Computed values

At the PBEsol+DMFT level, FeAs$_{2}$O [Pmc2$_{1}$] (ε_[100] = -1.2%, uniaxial) shows a maximum long-time d-shell magnetic moment in the paramagnetic phase of 3.761 μB and a largest instantaneous d-shell magnetic moment of 3.803 μB.

According to PET-OMat-S (machine-learned potential), cubic BAs [F$\bar{4}$3m] (ε = +1.6% along [110], all other strain components zero) has an E$_{strained}$ − E$_{unstrained}$ of 3.006 meV/atom and an applied uniaxial stress (σ > 0 for tension) of 4.351 GPa.

At the PET-MAD-S 1.6 (machine-learned potential) level, V$_{2}$BC [Amm2] shows a volume per atom of 8.5 Å^3/atom.

According to r2SCAN, Cs$_{2}$TeCl$_{4}$I$_{2}$ [I4/mmm] (under an applied pressure of 3 GPa) has a static ε$_{r}$ of 8.0.